Simulation summary

SrCaAs4 (C2/m) by HISS+SOC → theoretical electronic band gap 0.0 eV
WSSe (P-6m2) by r2SCAN+D3(BJ) → electron effective mass m* 0.42 mₑ